Calculated properties

* BiPd2LaAs [P4/nmm]: r²SCAN absorption of a small sphere in water (400 to 700 nm) 18 μm²/μm³, absorption of a small sphere in water (700 to 1350 nm) 7.7 μm²/μm³
* YbIn2P2 [R-3m]: r²SCAN absorption of a small sphere in water (400 to 700 nm) 4.2 μm²/μm³, absorption of a small sphere in water (700 to 1350 nm) 4.3 μm²/μm³
* Zr2N [R-3m]: r²SCAN absorption of a small sphere in water (400 to 700 nm) 17 μm²/μm³, absorption of a small sphere in water (700 to 1350 nm) 6.1 μm²/μm³
* SnAu2Tm2 [P4_2/mnm]: r²SCAN absorption of a small sphere in water (400 to 700 nm) 16 μm²/μm³, absorption of a small sphere in water (700 to 1350 nm) 3.8 μm²/μm³
* Sn2PdMgSr [I-4m2]: r²SCAN absorption of a small sphere in water (400 to 700 nm) 18 μm²/μm³, absorption of a small sphere in water (700 to 1350 nm) 10 μm²/μm³
* CuAu4Sn [Pmmm]: r²SCAN absorption of a small sphere in water (400 to 700 nm) 18 μm²/μm³, absorption of a small sphere in water (700 to 1350 nm) 2.5 μm²/μm³
* PtMnTi2 [P4/mmm]: r²SCAN absorption of a small sphere in water (400 to 700 nm) 8.8 μm²/μm³, absorption of a small sphere in water (700 to 1350 nm) 4.0 μm²/μm³
* CaPdSb [P-6m2]: r²SCAN absorption of a small sphere in water (400 to 700 nm) 15 μm²/μm³, absorption of a small sphere in water (700 to 1350 nm) 17 μm²/μm³
* Ga7MgAc2 [P-4m2]: r²SCAN absorption of a small sphere in water (400 to 700 nm) 10 μm²/μm³, absorption of a small sphere in water (700 to 1350 nm) 4.1 μm²/μm³
* RhYAs [P-62m]: r²SCAN absorption of a small sphere in water (400 to 700 nm) 12 μm²/μm³, absorption of a small sphere in water (700 to 1350 nm) 5.8 μm²/μm³
* AgPd5Ge [P4/mmm]: r²SCAN absorption of a small sphere in water (400 to 700 nm) 19 μm²/μm³, absorption of a small sphere in water (700 to 1350 nm) 5.1 μm²/μm³
* SrSc4S6 [Cmcm]: r²SCAN absorption of a small sphere in water (400 to 700 nm) 5.3 μm²/μm³, absorption of a small sphere in water (700 to 1350 nm) 20 μm²/μm³
* Zn4Ag3Sc2 [P-3m1]: r²SCAN absorption of a small sphere in water (400 to 700 nm) 21 μm²/μm³, absorption of a small sphere in water (700 to 1350 nm) 5.4 μm²/μm³
* CrFe7 [I4/mmm]: r²SCAN absorption of a small sphere in water (400 to 700 nm) 12 μm²/μm³, absorption of a small sphere in water (700 to 1350 nm) 3.8 μm²/μm³
* Sn2Ga3RhLa3 [P-62m]: r²SCAN absorption of a small sphere in water (400 to 700 nm) 12 μm²/μm³, absorption of a small sphere in water (700 to 1350 nm) 4.4 μm²/μm³
* SnIn6La [Cmmm]: r²SCAN absorption of a small sphere in water (400 to 700 nm) 11 μm²/μm³, absorption of a small sphere in water (700 to 1350 nm) 2.0 μm²/μm³
* MnPt5As [P4/mmm]: r²SCAN absorption of a small sphere in water (400 to 700 nm) 12 μm²/μm³, absorption of a small sphere in water (700 to 1350 nm) 3.5 μm²/μm³
* AlZnCuNi [P4mm]: r²SCAN absorption of a small sphere in water (400 to 700 nm) 23 μm²/μm³, absorption of a small sphere in water (700 to 1350 nm) 3.7 μm²/μm³
* Ga2NbTi [Amm2]: r²SCAN absorption of a small sphere in water (400 to 700 nm) 14 μm²/μm³, absorption of a small sphere in water (700 to 1350 nm) 5.3 μm²/μm³
* Ir3ZrMg2 [Cmmm]: r²SCAN absorption of a small sphere in water (400 to 700 nm) 17 μm²/μm³, absorption of a small sphere in water (700 to 1350 nm) 5.6 μm²/μm³
* PtCuAu6 [P4/mmm]: r²SCAN absorption of a small sphere in water (400 to 700 nm) 24 μm²/μm³, absorption of a small sphere in water (700 to 1350 nm) 3.8 μm²/μm³
* Co3AlSi5 [C2/c]: r²SCAN absorption of a small sphere in water (400 to 700 nm) 21 μm²/μm³, absorption of a small sphere in water (700 to 1350 nm) 7.6 μm²/μm³
* Ir3Fe [I4/mmm]: r²SCAN absorption of a small sphere in water (400 to 700 nm) 7.1 μm²/μm³, absorption of a small sphere in water (700 to 1350 nm) 2.5 μm²/μm³
* Ca2Rh4Ga3Sn [P-4m2]: r²SCAN absorption of a small sphere in water (400 to 700 nm) 23 μm²/μm³, absorption of a small sphere in water (700 to 1350 nm) 5.4 μm²/μm³